Computed values

hydrolytic cleavage of the tantalum–oxygen bond of the Ta2O5 model compound TaO(OH)2-OTaO(OH)2 by H3O⁺ in aqueous acid, 6 further explicit waters, etchant at 1 mol/L, hydrolysis / LC-ωPBE-D3(BJ)/SMD//B3LYP-D4 (remark: this method missed its lab check; includes the metal's uptake of water; the metal may hold too few waters; forms with a further bridge, which can be much lower, were left out) / ΔG‡ (Ta–O cleavage, 25 °C, vs. separated reactants) -56.6 kJ/mol / relative Gibbs energy of the post-reaction complex (25 °C, separated reactants as zero) -92.8 kJ/mol
aqueous oxidation of the Si-Ge bond of SiH2-Ge on an edge of a ten-atom cage cut from silicon and capped with H, as on a (100) face, with Si elsewhere (a cluster model of SiGe) by peracetic acid, 3 further explicit waters, etchant at 1 mol/L, one-step oxidation / PBE0-D3(BJ)/SMD//B3LYP-D4 (remark: this method missed its lab check; a structure keeps a stray imaginary mode) / Gibbs energy of the transition state relative to the separated reactants (Ge-O forms, Si-O forms, Si-Ge breaks, O-O breaks and H transfer, 25 °C) 102.0 kJ/mol
the aqueous cleavage of the Hf-O bond of Hf(OH)3-OSi(OH)3 (a cluster model of a silicate of Hf) by acid hydrolysis with H3O⁺, 3 further explicit waters, etchant at 1 mol/L, hydrolysis / ωB97M-V/C-PCM//B3LYP-D4 (remark: this method missed its lab check; includes the metal's uptake of water; the metal may hold too few waters; forms with a further bridge, which can be much lower, were left out) / ΔG‡ (Hf–O cleavage, 25 °C, vs. separated reactants) -24.8 kJ/mol
acidic Ti–N hydrolysis of Ti(OH)3-NHTi(OH)3 (oxidized Ti nitride surface cluster) with H3O⁺(aq), 3 further explicit waters, etchant at 1 mol/L, hydrolysis / ωB97M-V/SMD//B3LYP-D4 (remark: this method missed its lab check; no saddle was found, so a constrained structure stands in for it; includes the metal's uptake of water; the metal may hold too few waters; forms with a further bridge, which can be much lower, were left out) / ΔG‡ (Ti–N cleavage, 25 °C, vs. separated reactants) -17.1 kJ/mol
Ge(GeH3)(SiH3)(OH)-GeH3 SiGe cluster model with its Ge-Ge bond oxidized by peroxyacetic acid in aqueous solution, 3 further explicit waters, etchant at 1 mol/L, one-step oxidation / PBE0-D3(BJ)/SMD//B3LYP-D4 (remark: this method missed its lab check) / transition-state Gibbs free energy relative to separated reactants, formation of 2 Ge-O bonds with Ge-Ge and O-O cleavage and H transfer at 25 °C 107.1 kJ/mol
SiH(GeH3)2-H + CH3CO3H reaction in water (Si-H bond oxidation, SiGe cluster model), 3 further explicit waters, etchant at 1 mol/L, one-step oxidation / r2SCAN-D4/SMD//B3LYP-D4 (remark: this method missed its lab check) / free-energy barrier relative to infinitely separated reactants, Si-O forms, H-O forms, Si-H breaks, O-O breaks, H transfer, 25 °C 86.5 kJ/mol
hydrolytic cleavage of the molybdenum–oxygen bond of the MoO3 model compound MoO2(OH)-OMoO2OH by H3O⁺ in aqueous acid, no further explicit waters, etchant at 1 mol/L, hydrolysis / ωB97M-V/C-PCM//B3LYP-D4 (remark: this method missed its lab check; in ωB97M-V/SMD it lies below a neighboring minimum, so is no barrier from that side; includes the metal's uptake of water; the metal may hold too few waters; with so few waters the separated reactants lie too high, so the etchant seems too reactive; forms with a further bridge, which can be much lower, were left out) / ΔG‡ (Mo–O cleavage, 25 °C, vs. separated reactants) 52.7 kJ/mol
NH3-mediated Ta–O bond hydrolysis in TaO(OH)2–OTaO(OH)2 (Ta2O5 cluster model) in water, 3 further explicit waters, etchant at 1 mol/L, hydrolysis / ωB97M-V/SMD//B3LYP-D4 (remark: this method missed its lab check; no saddle was found, so a constrained structure stands in for it; includes the metal's uptake of water; the metal may hold too few waters; forms with a further bridge, which can be much lower, were left out) / ΔG‡ (Ta–O cleavage, 25 °C, vs. separated reactants) -54.8 kJ/mol